When ordered Sn0.125Si0.875C (P3m1, trigonal) is calculated with GGA-PBE, the lattice parameter a is 3.157 Å, the unit cell dimension c is 20.74 Å, the crystallographic density Dx is 3.817 g cm⁻³ and the average nearest-neighbour interatomic distance is 1.904 Å.
When ordered Y5Ge1.5Si1.5 (P-62m, hexagonal) (-2.25% uniaxial deformation along [0001]) is calculated with GGA-PBE, the lattice parameter a is 8.511 Å, the unit cell dimension c is 6.261 Å, the crystallographic density Dx is 5.036 g cm⁻³, the average nearest-neighbour interatomic distance is 2.953 Å, the shortest Ge–neighbor distance in the first coordination shell is 2.923 Å and the distance from Ge to its farthest first-shell neighbor is 3.624 Å.
We ran GGA-PBEsol on ordered Hf0.5Zr0.5N (P4/mmm, tetragonal) (+2% isotropic strain within the (001) plane) and found that its lattice parameter a is 3.264 Å, its unit cell dimension c is 4.500 Å, its crystallographic density Dx is 10.31 g cm⁻³, its average nearest-neighbour interatomic distance is 2.250 Å, its shortest N–neighbor distance in the first coordination shell is 2.250 Å and its distance from N to its farthest first-shell neighbor is 2.308 Å.
When Sc2InN3 (Immm, orthorhombic) (-2% uniaxial deformation along [010]) is calculated with GGA-PBE, the lattice parameter a is 3.271 Å, the unit-cell parameter b is 4.497 Å, the unit cell dimension c is 9.750 Å, the crystallographic density Dx is 5.714 g cm⁻³, the average nearest-neighbour interatomic distance is 2.238 Å and the shortest In–neighbor distance in the first coordination shell is 2.248 Å.